Calculated properties

Crystal	System	Theory	Remark	Result
ferroelectric orthorhombic HfO<sub>2</sub>	Si<sub>Hf</sub>-Si<sub>Hf</sub> pair, charge +1, spin 1/2, about C1 symmetry, nucleus: Si with 4 O at 1.64 to 1.67 Å, part of the defect, 2.84 Å from the atom with the most spin	PBEsol on HSE06 geometries	a lower, rearranged state exists; the electron may be partly the host's own	spin density integrated over the atom's Voronoi cell -0.002 electrons
3C-SiC	Rh<sub>Si</sub>, 3C polytype, charge -1, spin 1, about Cs symmetry, nucleus: Rh with 4 C at 2.02 Å, part of the defect and with the most spin	HSE06	the ground state is unsure	spin density integrated over the atom's Voronoi cell 0.644 electrons; s-orbital spin population in the atom's PAW sphere 0.001 electrons; atomic p spin population ρ<sub>p</sub> (PAW sphere) 0.079 electrons; d-projected spin magnetization within the atom's PAW sphere 0.452 electrons